{"formula": "Ti3In", "sg": "Pm-3m", "case": "neutral In-on-Ti antisite, 32-atom cell", "xc": "GGA-PBEsol", "density of states within about 0.4 eV of the Fermi energy [states/eV per atom]": 1.290}
{"formula": "La2Ir2O7", "sg": "Fd-3m", "case": "N substituting for O (next to 4 La), 1 in 28", "xc": "r²SCAN+D3(BJ)", "density of states within about 0.4 eV of the Fermi energy [states/eV per atom]": 0.404}
{"formula": "tantalum tungsten molybdenum sulfide (Ta₂WMoS₈)", "sg": "#156", "case": "neutral Mo antisite on the Ta site (MoTa) (site 1 of 2), 48-site supercell", "xc": "r²SCAN+D3(BJ)", "density of states within about 0.4 eV of the Fermi energy [states/eV per atom]": 0.293}
{"formula": "scandium telluride (Sc₅Te₈)", "sg": "#12", "xc": "HSE", "density of states within about 0.4 eV of the Fermi energy [states/eV per atom]": 0.247}
{"formula": "intermetallic MnFePt₂Ni₁₂", "sg": "#123", "case": "Zn incorporated on the Ni sublattice (ZnNi) (next to 2 Mn, 8 Ni and 2 Pt), 1 out of 24", "xc": "GGA-PBEsol", "density of states within about 0.4 eV of the Fermi energy [states/eV per atom]": 1.266, "spin polarization near the Fermi level [%]": -37.51, "M_tot per cell [μ_B]": 26.91, "highest spin magnetic moment among all atomic sites [μ_B]": 3.232}
{"formula": "intermetallic La₈PtPd₅", "sg": "#82", "case": "neutral Pd monovacancy (VPd) (site 1 of 2), 28-site supercell", "xc": "optB88-vdW", "density of states within about 0.4 eV of the Fermi energy [states/eV per atom]": 1.011}
{"formula": "Sc6GeSe2S3", "sg": "C2/m", "case": "Hf substituting for Sc (site 2 of 2), 1 in 18", "xc": "SOGGA11", "density of states within about 0.4 eV of the Fermi energy [states/eV per atom]": 0.454}
{"formula": "SrCa3Zn8", "sg": "P3m1", "xc": "LDA", "density of states within about 0.4 eV of the Fermi energy [states/eV per atom]": 0.478}
{"formula": "Ta4InC3", "sg": "P63/mmc", "case": "Ge substituting for C (site 1 of 2), 16.7% Ge", "xc": "GGA-PBEsol", "density of states within about 0.4 eV of the Fermi energy [states/eV per atom]": 0.407}
{"formula": "intermetallic V₇Ru", "sg": "#229", "case": "neutral vanadium monovacancy (v_V) (next to 8 V), 32-site supercell", "xc": "r²SCAN", "density of states within about 0.4 eV of the Fermi energy [states/eV per atom]": 1.184}
{"formula": "intermetallic RhCuAl₂", "sg": "#225", "case": "Pb incorporated on the Al sublattice (PbAl), 1 out of 16", "xc": "GGA-PBEsol", "density of states within about 0.4 eV of the Fermi energy [states/eV per atom]": 0.374}
{"formula": "intermetallic Ni₂Ag₂Cu₂Al₉", "sg": "#156", "case": "Mg incorporated on the Cu sublattice (MgCu) (site 2 of 2), 1 out of 6", "xc": "r²SCAN+rVV10", "density of states within about 0.4 eV of the Fermi energy [states/eV per atom]": 0.233}